First-principles data

compound & space group & case & functional & remark & result \\
\hline
TiSi$_{2}$(131) surface step SiH$_{3}$I(ad) → SiH$_{3}$(ad) + I(ad) (Strukturbericht C54, Si/Ti-terminated, cell edges a < b < c) & - & - & harmonic transition-state theory on rev-vdW-DF2 & this method missed its lab check on barriers; it probably has a faster way to split; no saddle, as the path falls straight to the products & log10 of the forward rate constant in s⁻¹ (200 °C) 13.0; log10 of the forward rate constant in s⁻¹ (300 °C) 13.1; log10 of the forward rate constant in s⁻¹ (400 °C) 13.1; log10 of the backward rate constant in s⁻¹ (300 °C, per site at unit coverages) 3.6; log10 of the reaction probability per collision from the gas (300 °C) 0.0 \\
Ni$_{2}$Si & Pnma & $\mathrm{He_{i}}$, helium pressure of 1 bar, provided no compound is formed & r2SCAN+rVV10 on rescaled r2SCAN geometries & not checked against measurements & log10 of the solubility in He atoms per host atom (100 °C) -73.0; log10 of the solubility in He atoms per host atom (400 °C) -43.5; log10 of the solubility in He atoms per host atom (800 °C) -29.9 \\
reactant complex of the gas-phase protolysis NbH3Cp2 + HCOOH → NbH3(HCOO)Cp + CpH & - & multiplicity = 1 & ωB97M-V//ωB97X-D3(BJ) & not checked against measurements & enthalpy at 298 K relative to the separated reactants -36.4 kJ/mol \\
gaseous Cr(CO)4(NCMe)⁻ & - & rearranged, anion of: (acetonitrile)tetracarbonylchromium & ωB97M-V//ωB97X-D3(BJ) & - & ground-state spin multiplicity 2 \\
the reaction HCN* → CH* + N* on Si-terminated NbSi2(10-12) precovered with 2.0 N per nm² & - & 1.53 nm² cell & rev-vdW-DF2 & this method missed its lab check on clean surfaces' barriers; the surface itself rearranges; the search may have missed a lower arrangement of the layer; any barrier to entering the layer is left out & energy of the transition state relative to the gas-phase reactant -1.09 eV \\
tetragonal GeO$_{2}$ & - & $\mathrm{W_{Ge}}$, spin-1/2 defect with q = +1, phonon-electron scattering omitted, mean over crystal directions & HSE06 (partly with r2SCAN force constants) + T-matrix and Boltzmann transport & the same calculation in r2SCAN missed its lab check on dopants that give free carriers; the defect's scattering is probably a little low; leaves out scattering by the defect's spin or reorientation & threshold defect concentration (lowering the lattice thermal conductivity at 300 K by 10%) 2.8e+19 cm⁻³; threshold defect concentration (lowering the lattice thermal conductivity at 300 K by 50%) 5.4e+20 cm⁻³ \\
Mn segregated to the coincidence interface between Mo(110) and Ti(0001) & - & Γ = 1/1.05 atoms/nm², 15:14 interface supercell, twisted by 0.4°, Ti lattice strained 1.4% and -0.6% & GGA-PBEsol & not checked against measurements; an idealized interface, with no sites tried inside the Ti; the partner has distorted & segregation energy from a substitutional site in bulk Mo (negative if bound) (most stable site) -1.86 eV \\
quartz (SiO$_{2}$) & P3$_{2}$21 & $\mathrm{N_{O}}$-$\mathrm{Zr_{Si}}$ pair, most stable geometry for each charge state & DD-r2SCAN & the pair may not be bound; not checked against measurements & relaxation volume (charge 0) 26.4 Å³ \\
β-Ga$_{2}$O$_{3}$(010), hydroxylated, terminal OH 5.8 nm⁻², bridging OH 5.8 nm⁻² & - & reaction OH* + EtOH → OEt* + H2O (surface group's replacement), 1.37 nm² surface cell & transition-state theory on rev-vdW-DF2//r2SCAN+rVV10 & not checked against measurements; the barrier may be largely the molecule's release from another site; the products lie above the transition state & log10 of the rate of crossing the barrier in s⁻¹ (from the gas at 1 Torr, per free site, 100 °C) 4.1; log10 of the rate of crossing the barrier in s⁻¹ (from the gas at 1 Torr, per free site, 200 °C) 3.4; log10 of the rate of crossing the barrier in s⁻¹ (from the gas at 1 Torr, per free site, 300 °C) 3.0; log10 of the rate of crossing the barrier in s⁻¹ (from the gas at 1 Torr, per free site, 400 °C) 2.7; log10 of the rate constant of crossing the barrier in s⁻¹ (from the adsorbed state, 100 °C) 5.6; log10 of the rate constant of crossing the barrier in s⁻¹ (from the adsorbed state, 200 °C) 7.2 \\
Si diffusion in bulk hcp Ru & - & - & GGA-PBEsol & the same calculation in r2SCAN missed its lab check & activation energy including any defect formation 4.62 eV \\
fluorinated (10$\bar{1}$0)-oriented wurtzite ZnO, fluorine areal density 11.9×10¹⁴ cm⁻² & - & ligand transfer F* + Al(CH3)2(OCH3) → OCH3* + AlF(CH3)2, which hands OCH3 to a top Zn atom (originally bonded to 4 F and 1 O), 1.34 nm² surface cell & RPBE//r2SCAN+rVV10 & r2SCAN+rVV10 missed its lab check on barriers; a higher saddle may lie on the way; a lower path may exist; the surface is metastable, as it has a lower form & activation barrier (from the adsorbed state) 2.36 eV; transition-state energy (relative to the separated reactants) 1.54 eV \\
monoclinic HfO$_{2}$ & P2$_{1}$/c & $\mathrm{La_{Hf}}$-$\mathrm{Nb_{Hf}}$ pair, charge +1, spin 1/2, about C1 symmetry, nucleus: Hf with 7 O at 2.02 to 2.50 Å, 2.5 Å from the atom with the most spin & HSE & the isotropic part lacks core polarization & isotropic ¹⁷⁷Hf hyperfine coupling a -21.7 MHz; axial ¹⁷⁷Hf hyperfine coupling b (A∥ = a + 2b) -0.94 MHz \\
InGaZnO4 & P2/m & vacancy of O next to a vacancy of O, Ga and Zn ordered in rows, charge +1, spin 1/2, on the O site with 3 In and 1 Zn at a mean 2.12 Å and the O site with 3 In and 1 Zn at a mean 2.12 Å, about C2h symmetry, nucleus: In with 5 O at 2.12 to 2.20 Å, with the most spin, mean of 2 alike & DD-PBE0 on HSE06 geometries & this charge is never the stable one; the isotropic part lacks core polarization & isotropic ¹¹⁵In hyperfine coupling a 1126 MHz; axial ¹¹⁵In hyperfine coupling b (A∥ = a + 2b) 32.3 MHz \\
cubic GaP & - & $\mathrm{O_{P}}$-$\mathrm{Zn_{Ga}}$ pair, charge -1, spin 1/2, about Cs symmetry, nucleus: Ga with 4 P at 2.35 to 2.37 Å, 3.92 Å from the atom with the most spin, mean of 2 alike & r2SCAN on HSE06 geometries & this charge is never the stable one; the isotropic part lacks core polarization; in a test radical the isotropic part was over 25% off the all-electron value & isotropic ⁶⁹Ga hyperfine coupling a 146 MHz; axial ⁶⁹Ga hyperfine coupling b (A∥ = a + 2b) 5.86 MHz \\
AlAs & F-43m & Al vacancy at the As core of the 90° Shockley partial, Burgers vector 1/6⟨112⟩, line along ⟨110⟩, glide plane (111), core structure: glide set, with the double-period reconstruction, one defect per 16.1 Å of line & HSE06 on r2SCAN geometries & the same calculation in r2SCAN missed its lab check in Si; includes the potential of a charged line, which depends on the cell & binding energy to the dislocation (positive if they attract, Fermi level 0.77 eV above the valence band) 1.37 eV; binding energy to the dislocation (positive if they attract, Fermi level 1.45 eV above the valence band) 2.27 eV \\
4H-SiC & - & $\mathrm{Mg_{Si}}$-$\mathrm{O_{C}}$ pair, 4H polytype, charge -1, spin 1/2, on the hexagonal site of C and the quasi-cubic site of Si, about Cs symmetry, nucleus: C with 4 Si at 1.88 to 1.90 Å, 3.57 Å from the atom with the most spin & r2SCAN on HSE06 geometries & in a test radical the isotropic part was over 25% off the all-electron value & isotropic ¹³C hyperfine coupling a 14.8 MHz; axial ¹³C hyperfine coupling b (A∥ = a + 2b) 0.24 MHz \\
ZrSSe/SnSe$_{2}$ van der Waals bilayer in AbC AbC stacking, upper ZrSSe layer with Se facing SnSe$_{2}$, S facing vacuum and Zr in between & - & stacking written from the bottom layer up, anion sites capitalized, lattice mismatch fully accommodated by strain & LDA & not checked against measurements & interlayer spacing between the facing atomic planes 2.804 Å; electrostatic potential step (vacuum above minus below) 85.1 mV; interlayer shear mode of rigid layers 19.5 cm-1; interlayer breathing mode of rigid layers 35.9 cm-1 \\
Ce-doped cubic SrTiO$_{3}$ (Pm-3m) with 6.25% of the Sr sites substituted (1.0×10²¹ cm⁻³) & - & periodically doped with neutral impurities, r2SCAN cell parameters from before doping, excluding SOC & r²SCAN & not checked against measurements; forms that distort the whole host were lower & magnetic moment per dopant 0.94 μB; magnetic moment on Ce 0.85 μB; magnetic moment on Ce's neighbors -0.01 μB \\
amorphous Ni$_{50}$Ta$_{50}$ with one added Zn atom & - & inserted into the largest voids, then relaxed, average over sites & r²SCAN & not checked against measurements; a learned potential made the glass & solution energy (against bulk Zn) 0.68 eV; solution energy at the easiest hop's saddle (against bulk Zn) 1.90 eV \\
InAl$_{7}$N$_{8}$ & Cm & $\mathrm{Sr_{In}}$, chemically ordered alloy, elemental reservoirs (Δμ$_{i}$ = 0 for all species) & r2SCAN with HSE06 band edges & not checked against measurements & formation energy with Fermi level in mid gap 2.02 eV; most stable charge with Fermi level in mid gap -1 e \\
reaction Mo((CH$_{3}$)$_{3}$CN)2(N(CH$_{3}$)$_{2}$)2* → Mo(CH$_{3}$C(CH$_{2}$)(CH$_{3}$)N)((CH$_{3}$)$_{3}$CN)(N(CH$_{3}$)$_{2}$)2* + H* on Mo(321) precovered with 5.4 Si per nm² & - & surface cell area 1.67 nm² & RPBE//rev-vdW-DF2 & the clean surface was searched harder than the layer & energy of the transition state less that on the clean surface, both relative to the gas 1.31 eV \\
Si(111), with one H on each top Si atom, after adsorbing 3.5 HCl per nm² & - & reaction HCl(g) → HCl(surface, split or whole), 1.15 nm² cell & rev-vdW-DF2//r2SCAN+rVV10 & r2SCAN+rVV10 missed its lab check on metals; a rebuilt layer, which a real surface needn't reach & mean reaction energy (from 2.6 per nm² up to this coverage) -0.77 eV \\
amorphous In-Ga-Zn oxide (In:Ga:Zn = 1:4:1) & - & Ga atom (bonded to 5 O; 3.96 Å from the defect) at an O vacancy (charge +2; the missing O was bonded to 3 Ga; nearest metals Ga at 1.6 Å, Ga at 2.3 Å, Ga at 3.0 Å, Ga at 3.2 Å and Ga at 3.3 Å) & r²SCAN & not checked against measurements; a learned potential made the glass; includes a lasting rearrangement of the glass; without the cell's charged background, about 0.2 eV higher per unit of positive charge; with the core hole its sign may differ & initial-state Ga 1s binding-energy shift (relative to its element's mean in the defect-free film) -0.08 eV; initial-state Ga 1s binding-energy shift (relative to the same atom without the defect) 0.09 eV \\
a-InGaZnO (In:Ga:Zn = 2:3:1) & - & O atom (bonded to 2 In and 1 Ga; 3.11 Å from the defect) at interstitial H (charge +1; as a hydroxyl; nearest metals Ga at 2.6 Å, In at 2.7 Å, In at 2.7 Å, Zn at 3.2 Å and Ga at 3.2 Å) & LAK on r2SCAN geometries & such values missed their lab check; a learned potential made the glass; includes a lasting rearrangement of the glass & quadrupole coupling C_Q of ¹⁷O 4.76 MHz \\